Calculated properties

Within LDA, the Ruddlesden-Popper form of Sr5Sn4O13 (orthorhombic Cmc2_1, stress-free, axes of the undistorted Ruddlesden-Popper cell, a ≤ b) (remark: not checked against measurements) is found to have a mean polar off-centring of tin along the a axis of 0.003 Å, an average Sn polar off-centering along b of 0.003 Å, an average polar displacement of Sn along c of 0.000 Å and a polarization P from ionic displacements and formal charges of 2.3 μC/cm2.